Simulation summary

Crystal; Space group; Case; Method; Remark; Result
intermetallic Ir5InGa4; P4/mmm; (110) facet, 8.5 Å film; DFT (LDA); -; mean density of states in a window of roughly ±0.2 eV centred on EF 0.519 states/eV per atom
intermetallic BaMg6Al2; P4/mmm; -; DFT-HSE06; -; bulk modulus K 38 GPa
intermetallic HfIrAl5; P4/mmm; Ti_Hf center, 1 in 4; HISS; -; mean density of states in a window of roughly ±0.4 eV centred on EF 0.253 states/eV per atom
scandium cobalt antimonide (Sc4CoSb); C2/c; -; SCAN+rVV10; doubtful: it includes the strain energy of another functional's geometry; E_form -0.5 eV/atom
scandium copper oxide (ScCuO2); -; (11-20) film, about 10 Å thick, with In for the outermost Sc; optPBE-vdW; -; CBM depth below vacuum 3.8 eV
MgCu2SiTe3S; Pc; -; DFT-HSE06; -; "density 4.848 g/cc; mean nearest-neighbour distance 2.381 angstrom; lattice parameter along the a axis 6.839 angstrom; length of lattice vector b 7.139 angstrom; length of lattice vector c 10.71 angstrom; β (conventional cell) 128.9 °"
intermetallic Y2RhSn; P2_1/m; -; r²SCAN+D3(BJ); -; mean density of states in a window of roughly ±0.2 eV centred on EF 0.439 states/eV per atom
anti-CdI2-type Ti2O; -; -; BLYP; -; mean density of states in a window of roughly ±0.4 eV centred on EF 0.431 states/eV per atom
lanthanum zinc silicide (LaZnSi); P6_3/mmc; In_Si center, 1 in 12; r²SCAN+rVV10; -; substitution energy 0.9 eV
intermetallic InSn; I4_1/amd; (110) facet, 3.4 Å film; DFT-HSE06; doubtful: it includes the strain energy of another functional's geometry; surface energy 0.5 J/m2
NbSi7C8; P-4m2; Ge_Si center (site 3 of 3), 1 in 14; DFT-PBEsol; -; mean density of states in a window of roughly ±0.4 eV centred on EF 0.260 states/eV per atom
Na2Nb2Se3S; P3m1; neutral Se vacancy (site 3 of 3), 32-atom cell, from the pure elements; AM05; doubtful: it includes the strain energy of another functional's geometry; formation energy E_f 4.0 eV
CaVB4; P6/mmm; -; DFT-PBEsol; without LO-TO splitting; maximum zone-center phonon frequency (no LO-TO splitting) 834 cm-1
intermetallic CrAl; Imma; -; DFT-r2SCAN; -; "lattice parameter along the a axis 3.036 angstrom; length of lattice vector b 4.177 angstrom; length of lattice vector c 8.172 angstrom"
intermetallic Fe7Ga3; C2/m; -; DFT-PBEsol; -; magnetization M 1.5 μB/atom
HfTiZnGa; I-4m2; (100) surface, 8.2 Å film; DFT-HSE06; -; theoretical VBM–CBM gap 0.0 eV